r2SCAN gives Mg substituting for Ir at the Σ3 (112)[1-10] symmetric tilt grain boundary in IrAl with the CsCl structure (Ir substitutional site, 1.4 Å off the boundary plane, 1 solute/0.88 nm²) (remark: not checked against measurements) an E_seg relative to a substitutional site in bulk IrAl (negative if bound) of -0.89 eV.